We ran HSE12s on Ta2BaSe6 in P-31m and found that its elastic Debye temperature is 141.6 K.

When MgZnO2 in P-4m2 (-1% biaxial strain in the (001) plane) is calculated with DFT (PBEsol) (remark: without LO-TO splitting), the highest zone-center phonon frequency is 618 cm⁻¹.

We ran HSE12+SOC on SnZnBa2 in Fm-3m (remark: doubtful: the gap is so narrow that the bands may be inverted) and found that its mean electron effective mass is 0.14 electron masses.

When WDyO4 in Cmmm is calculated with PET-OMat-S (machine-learned potential), the lowest optical phonon at the zone centre (negative if imaginary) is -48.28 cm⁻¹.

We ran HSE06 hybrid DFT on Hg5Se4Te in R-3m (remark: doubtful) and found that its density of states within about 0.2 eV of the Fermi level is 0.309 states/eV per atom.

When Ca2SrBaP2O in I4mm (+1% axial strain in the [001] direction) is calculated with DFT-LDA, the energy relative to the unstrained cell is 0.611 meV/atom and the uniaxial stress, positive in tension is 0.900 GPa.

When Sn2ZrCaO7 in C2 is calculated with MACE-MPA-0 (machine-learned potential), the formation energy is -2.44 eV per atom.

We ran N12 on Hg2Cd3S4Te in Imm2 (2 GPa) and found that its volume is 26.0 Å³ per atom.

We ran GAM on YSi2TaO8 in I-4m2 and found that its hole mass (harmonic mean over directions) is 2.604 m_e.

We ran DFT (PBEsol) on alpha-tungsten carbide (+0.8% axial strain in the [0001] direction) and found that its density of states within about 0.2 eV of the Fermi level is 0.142 states/eV per atom, its energy relative to the unstrained cell is 1.826 meV/atom and its uniaxial stress, positive in tension is 7.185 GPa.

We ran DFT-LDA on GaBP2 in Cm and found that its mean electron effective mass is 0.40 electron masses.

We ran DFT-LDA on Pb2TlCsCl6 in R3 (remark: doubtful: it relaxed to a cell whose proportions differ from the given one's by over 8%) and found that its lowest optical phonon at the zone centre (negative if imaginary) is 36.64 cm⁻¹.

When MnNb in Pm-3m is calculated with HSE06 hybrid DFT, the calculated band gap is 0.00 eV.

When Sn2Ni3Pd2 in R-3m is calculated with DFT (PBEsol), the density of states within about 0.2 eV of the Fermi level is 0.592 states/eV per atom, the elastic constant C11 is 261.7 GPa, the elastic constant C12 is 154.4 GPa, the elastic constant C13 is 109.1 GPa, the elastic constant C33 is 236.8 GPa and the elastic constant C44 is 9.11 GPa.

We ran rVV10 on Sn2HfS5Se in Cm (-3% axial strain in the [001] direction) and found that its volume is 23.9 Å³ per atom.

When AgCrHf in P4/nmm is calculated with HSE06 hybrid DFT, the lowest optical phonon at the zone centre (negative if imaginary) is 48.17 cm⁻¹.

We ran DFT (PBEsol) on HfScN2 in P63/mmc and found that its bulk modulus is 236 GPa.

When GaIrTiMg in F-43m (+2% axial strain in the [111] direction) is calculated with r2SCAN meta-GGA, the volume is 15.1 Å³ per atom.

When AuLaSO2 in P21 is calculated with MACE-MPA-0 (machine-learned potential) (remark: without LO-TO splitting), the highest zone-center phonon frequency is 531 cm⁻¹.

When Al3InBa2 in Cm is calculated with DFT (PBEsol), the density is 4.768 g/cm³, the mean distance to the nearest neighbour is 2.989 Å, the lattice constant a is 11.45 Å, the lattice constant b is 4.973 Å, the lattice constant c is 7.879 Å and the β of the conventional cell is 133.1 °.

We ran DFT (PBEsol) on InSbV2O8 in P2 (remark: doubtful) and found that its hole mass (harmonic mean over directions) is 1.552 m_e.

We ran HSE06 hybrid DFT on Hg2ZnMgS4 in I-42m and found that its calculated smallest direct gap is 1.827 eV.

We ran r2SCAN meta-GGA on MoZr3Si2 in Fmm2 and found that its resistivity at 300 K is 40.9 μΩ cm.

We ran rVV10 on Mo3Se4Te2 in P-3m1 and found that its density of states within about 0.2 eV of the Fermi level is 0.405 states/eV per atom, its shear modulus (Hill average) is 17.79 GPa, its Young's modulus (Hill average) is 46.95 GPa, its elastic constant C11 is 131.2 GPa, its elastic constant C12 is 8.62 GPa and its elastic constant C13 is 26.05 GPa.

We ran HSE06 hybrid DFT on NiCo2Pt6Mg3 in C2/m (remark: doubtful: the cell isn't fully relaxed) and found that its calculated band gap is 0.00 eV.

When CuSrO6I in P312 (+1.5% uniaxial deformation along [1-100], cell otherwise fixed) is calculated with r2SCAN meta-GGA (remark: doubtful: two programs disagree under PBEsol), the net magnetic moment is 0.22 μB per atom.

We ran HISS+SOC on Hg3In3As2PSe3 in Cm (+4.5% biaxial strain in the (010) plane, other dimensions held) and found that its calculated smallest direct gap is 0.253 eV, its energy relative to the unstrained cell is 51.65 meV/atom and its mean in-plane stress, positive in tension is 5.660 GPa.

We ran HSE06 hybrid DFT on FeVNb in Imma (at the lattice parameters of NbMnFe) and found that its lowest optical phonon at the zone centre (negative if imaginary) is 109.6 cm⁻¹.

We ran DFT-LDA on BiKSTe in R3m and found that its volume is 30.3 Å³ per atom.

We ran DSH+SOC on half-Heusler TiPtGe in F-43m (-1.5% biaxial strain in the (110) plane) and found that its calculated band gap is 1.27 eV.

When tin tetrahydride (SnH4) in C2/c is calculated with HSE06+D3, the lowest optical phonon at the zone centre (negative if imaginary) is 22.87 cm⁻¹.

We ran r2SCAN meta-GGA on CaLaNi2Si4 in Amm2 (+2% biaxial strain in the (100) plane) and found that its lowest optical phonon at the zone centre (negative if imaginary) is 101.1 cm⁻¹.